compound & space group & case & method & calculated band gap [eV] \\
\hline
Pd3In & Pm-3m & uniaxially strained by +2% along [001], zero transverse strain & DFT-HSE06 & 0.00 \\